Crystal	Space group	Case	Theory	Remark	Result
Zr-doped In₂O₃ (Ia-3, 4.8×10²⁰ cm⁻³, 1.56% of In sites substituted)	-	ordered neutral dopants, site CN = 6 (O neighbors), undoped-host lattice (r2SCAN), site sym. 2, w/o SOC	LAK on r²SCAN geometries	the same calculation in HSE06 missed its lab check; another form is close in energy, and other methods may prefer it	calculated carrier-induced bandgap shift at matched electron density (undoped host, uniform neutralising background) -0.002 eV; upward shift of the absorption onset energy (pristine host, same electron density, uniform neutralising background) 0.820 eV; electron optical mass in the jellium-doped pure host at equal carrier density 0.334 m0; intraband plasma frequency of the pure host at equal electron doping with a homogeneous neutralizing background 1.40 eV
the reaction SiH3CH3* → SiH2CH3* + H* on Si-terminated PtSi(011) (axes b < a < c) precovered with 3.8 CH3 per nm²	-	1.58 nm² cell	optB88-vdW//rev-vdW-DF2	the same calculation in rev-vdW-DF2 missed its lab check on clean surfaces' barriers	barrier height from the adsorbed reactant to the transition state 0.63 eV; reverse activation barrier from the separately adsorbed products 1.84 eV; apparent activation energy relative to the gas-phase reactant 0.21 eV
wurtzite BeO	-	point defect Ce_Be	DFT (r2SCAN)	the spin is unsure	no. of unpaired electrons for defect charge +2 0.0; no. of unpaired electrons for defect charge +1 1; no. of unpaired electrons for defect charge 0 2; no. of unpaired electrons for defect charge -1 3; no. of unpaired electrons for defect charge -2 2; no. of unpaired electrons for defect charge -3 1
bare Ru(0001)	-	gain peak (mostly the C-O stretch of O bonded to C and Ru) in the infrared difference spectrum (after less before, reacting groups only, field normal to the surface, 20 cm-1 line width) of the step CoCp(CO)2 → Co(C5H5)(CO)* + CO*, 1.0 nm² cell	r²SCAN+rVV10	such values missed their lab check in r2SCAN+rVV10; the product may have lower forms	harmonic vibrational frequency 1483 cm⁻¹
pristine Rh(111) surface	-	reaction WF6 → WF5* + F* (dissociative adsorption), periodic surface cell, 0.99 nm²	r²SCAN+rVV10	r2SCAN+rVV10's magnetism here may be an artefact; the saddle covers only part of the step; the saddle may be that of another motion	R(W-F) in the transition-state geometry, bond broken 3.39 angstrom; minimum possible magnitude of the imaginary frequency at the saddle point 28 cm⁻¹
4H-SiC	-	Ga_Si-Fᵢ pair, 4H polytype, charge 0, Cs symmetry, atom: the defect's F, with 1 C and 1 Ga as neighbours	DFT (r2SCAN)	-	highest single-atom vibrational wavenumber with all other atoms frozen 759 cm⁻¹; single-atom vibrational frequency along the axis of intermediate stiffness with all other atoms frozen 317 cm⁻¹; ν̃_E (softest axis, all other atoms fixed) 177 cm⁻¹
cubic InP	F-43m, no. 216	Ti_In at the In core of the 90° Shockley partial dislocation, Burgers vector 1/6⟨112⟩, line along ⟨110⟩, glide plane (111), core structure: glide set, with the double-period reconstruction, one defect per 16.7 Å of line	DFT (r2SCAN)	this method missed its lab check in Si; includes the potential of a charged line, which depends on the cell	dislocation binding energy (positive = attractive), E_F at 64% of the gap above the VBM, charge +1 at the core and 0 in the bulk 0.61 eV; binding energy to the dislocation in charge state +1 (positive = attractive) 0.61 eV
bilayer of GaSe-type GaInS2 (S-In-Ga-S from the bottom) on GaSe with its upper layer shifted 1/6 of the cell's long diagonal from AbbA AccA stacking	-	sites lettered from the bottom, anions in capitals, strained to a common lattice, AbbA BaaB is at 1/3	r²SCAN+rVV10	not checked against measurements	relative energy with respect to AbbA BaaB stacking 42.53 meV per unit cell; perpendicular distance between facing atomic planes of neighbouring layers 3.556 angstrom; Δφ (electrostatic potential in vacuum, above minus below) 334.4 mV
monolayer NbOF₂ in the NbOI₂ structure	-	concerted switching of the whole cell at fixed lattice vectors, s the path length through all atomic coordinates	r²SCAN+rVV10	not checked against measurements	polar displacement of the metals along the metal-oxygen chain axis at s = 0.77 Å -0.08 angstrom; polar displacement of the metals along the metal-oxygen chain axis at s = 0.86 Å -0.08 angstrom; polar displacement of the metals along the metal-oxygen chain axis at s = 0.94 Å -0.08 angstrom
cubic ordered Ga₀.₈₇₅Al₀.₁₂₅As	F-43m, no. 216	point defect Znᵢ, chemically ordered alloy	hybrid DFT (HSE06)	a further charge may be stable; a lower state may be missing; this method missed its lab check	maximum stable charge state 2 e; lowest charge state that is stable 0.00 e
cubic ordered In₀.₇₅Al₀.₂₅As	P-43m, no. 215	point defect I_As, alloy with ordered site occupancies, growth conditions best suited to forming the defect, μ_I − μ_I(elemental) = -1.06 eV, μ_As − μ_As(elemental) = -0.72 eV	r²SCAN+rVV10 with HSE06 band edges + a hydrogenic model with r²SCAN's band mass	not converged with the cell's size; not checked against measurements	E_f(q = +1, E_F = E_VBM) 0.97 eV; E_f(q = 0, E_F = E_VBM) 2.00 eV
Si	-	B_Si-S_Si pair, net spin moment: 0 μB for charge +1, 1 μB for charge 0	HISS	such barriers missed their lab check, and real ones can be far lower	Marcus electron-capture barrier, q = +1 0.21 eV